Calculated properties

molybdite (MoO3), +2% uniaxial strain parallel to [100] by DFT (LDA) => strain energy 0.581 meV/atom, applied uniaxial stress (σ > 0 for tension) 0.756 GPa
tiemannite (HgSe), (111) biaxial strain, ε = +2.4% by DFT-PBE => strain energy 8.109 meV/atom, average in-plane stress (tensile positive) 1.739 GPa
Ba2ZrTiO6 (P4/mmm), +0.8% uniaxial strain along [110] by DFT-PBEsol => strain energy 0.618 meV/atom, applied uniaxial stress (σ > 0 for tension) 2.028 GPa
In4P2AsSb (No. 25), +0.75% uniaxial strain parallel to [010] by DFT-PBE => strain energy 0.269 meV/atom, applied uniaxial stress (σ > 0 for tension) 0.441 GPa
TiSiC2 (P3m1), +0.5% uniaxial strain along [0001] by DFT-PBEsol => strain energy 0.095 meV/atom, applied uniaxial stress (σ > 0 for tension) 0.592 GPa
epsilon-TaN (No. 189), (0001) biaxial strain, ε = -2% by SevenNet-0 (machine-learned potential) => strain energy 11.61 meV/atom, average in-plane stress (tensile positive) -7.952 GPa
CoAg2Cu (P2/m), -0.8% biaxial strain in the (010) plane by EAM (force field) => strain energy 1.245 meV/atom, average in-plane stress (tensile positive) -1.706 GPa
Sc7YN8 (No. 10), (001) biaxial strain, ε = -1.5% by PET-OMat-S (machine-learned potential) => strain energy 7.654 meV/atom, average in-plane stress (tensile positive) -6.958 GPa
Sn2CuAgNi4 (No. 123), (100) biaxial strain, ε = -1% by SevenNet-l3i5 (machine-learned potential) => strain energy 1.543 meV/atom, average in-plane stress (tensile positive) -1.791 GPa
epsilon-Fe3N, (11-20) biaxial strain, ε = -1% by MACE-MPA-0 (machine-learned potential) => strain energy 1.873 meV/atom, average in-plane stress (tensile positive) -2.957 GPa
V3Nb3As2 (No. 155), -0.8% uniaxial strain parallel to [11-20] by SevenNet-l3i5 (machine-learned potential) => strain energy 0.644 meV/atom, applied uniaxial stress (σ > 0 for tension) -1.633 GPa
Sr2TiRuO6 (P4/mmm), -1.5% uniaxial strain along [100] by SevenNet-l3i5 (machine-learned potential) => strain energy 1.760 meV/atom, applied uniaxial stress (σ > 0 for tension) -3.053 GPa
PtPd2 (I4/mmm), +2% uniaxial strain along [100] by EAM (force field) => strain energy 3.080 meV/atom, applied uniaxial stress (σ > 0 for tension) 3.210 GPa
ReMoS2Te2, 2D sheet, -1.2% uniaxial strain along the shortest lattice vector by PET-OMAD-S (machine-learned potential) => strain energy 2.881 meV/atom, uniaxial stress (tension positive) 0.890 N/m
Zn3SiO5 (P4/nmm), +1% biaxial strain in the (001) plane by rigid-ion Morse (force field) => strain energy 1.262 meV/atom, average in-plane stress (tensile positive) 1.911 GPa
NaLaZr2O6 (Imm2), +1% uniaxial strain along [010] by DFT-PBEsol => strain energy 0.877 meV/atom, applied uniaxial stress (σ > 0 for tension) 2.317 GPa
MoW7 (No. 115), -3% uniaxial strain parallel to [110] by EAM (force field) => strain energy 15.19 meV/atom, applied uniaxial stress (σ > 0 for tension) -9.654 GPa
NaCl-type SrS, +3.6% biaxial (110) strain at constant perpendicular cell length by DFT-PBE => strain energy 23.56 meV/atom, average in-plane stress (tensile positive) 3.587 GPa
ReVS4, 2D sheet, -1% equibiaxial in-plane strain by DFT-PBEsol => strain energy 3.304 meV/atom, mean in-plane 2D stress (positive = tensile) -1.748 N/m
Ga (I-43d), -3% uniaxial strain along [110] by DFT-PBE (remark: doubtful) => strain energy 0.618 meV/atom
In2CTe (No. 160), -0.75% uniaxial strain parallel to [0001] by SevenNet-l3i5 (machine-learned potential) => strain energy 0.317 meV/atom, applied uniaxial stress (σ > 0 for tension) -0.547 GPa
Al3GaIn2N6 (No. 8), (001) biaxial strain, ε = -0.75% by PET-OMat-S (machine-learned potential) => strain energy 1.286 meV/atom, average in-plane stress (tensile positive) -2.263 GPa
AlInScN3 (No. 107), -1% uniaxial strain parallel to [110] by PET-OMAD-S (machine-learned potential) => strain energy 0.846 meV/atom, applied uniaxial stress (σ > 0 for tension) -2.653 GPa
Zr2SnBaO6 (No. 25), (001) biaxial strain, ε = +0.5% by PET-MAD-S 1.6 (machine-learned potential) => strain energy 0.543 meV/atom, average in-plane stress (tensile positive) 1.216 GPa
Ti3HfSi4 (No. 11), +3% biaxial (001) strain at constant perpendicular cell length by MACE-MPA-0 (machine-learned potential) => strain energy 29.30 meV/atom, average in-plane stress (tensile positive) 9.451 GPa
VTa4C5 (No. 166), +2% biaxial (0001) strain at constant perpendicular cell length by PET-OMat-S (machine-learned potential) => strain energy 18.07 meV/atom, average in-plane stress (tensile positive) 12.75 GPa
NiPtCo2Si4 (No. 6), -2.4% uniaxial strain parallel to [010] by GFN1-xTB (tight binding) (remark: doubtful: it relaxed to a cell whose proportions differ from the given one's by over 8%) => strain energy 1.688 meV/atom, applied uniaxial stress (σ > 0 for tension) -1.757 GPa
Zr2TiHfO8 (No. 121), (110) biaxial strain, ε = +1.5% by PET-OMat-S (machine-learned potential) => strain energy 2.113 meV/atom, average in-plane stress (tensile positive) 1.963 GPa
Ge5Si3 (No. 156), -3.6% uniaxial strain parallel to [0001] by DFT (r2SCAN) => strain energy 16.97 meV/atom, applied uniaxial stress (σ > 0 for tension) -6.979 GPa
In4S3Se3 (P2/m), +1.5% biaxial strain in the (001) plane by PBE+D3(BJ) => strain energy 4.081 meV/atom, average in-plane stress (tensile positive) 1.764 GPa
MgS (No. 156), (0001) biaxial strain, ε = +2% by PBEsol+D3(BJ) => strain energy 5.078 meV/atom, average in-plane stress (tensile positive) 1.770 GPa
Pb4SSe3 (P4/mmm), -4.5% uniaxial strain along [001] by GFN1-xTB (tight binding) => strain energy 53.36 meV/atom, applied uniaxial stress (σ > 0 for tension) -16.20 GPa